At the DFT-r2SCAN level, triclinic VO<sub>5</sub>As (P1) shows a calculated density of 3.79 g/cm³ and a cohesive energy of 4.96 eV atom⁻¹.

At the DFT-r2SCAN level, monoclinic V<sub>2</sub>KO<sub>4</sub> (C2/m) shows a calculated density of 3.64 g/cm³, an energy relative to competing phases of 44 meV/atom, a cohesive energy of 5.60 eV atom⁻¹ and an electronic density of states at the Fermi level N(E<sub>F</sub>) of 0.22 per eV per atom.